Computed values

Ga4NAsSb2 (P3m1) was studied in PET-OMat-S (machine-learned potential), where its lowest optical phonon at the zone centre (negative if imaginary) equals 18.70 cm⁻¹.

Within LDA, manganese disilicide (MnSi$_2$) (Fm$\bar{3}$m) (remark: doubtful) is found to have a formation energy of -0.12 eV per atom.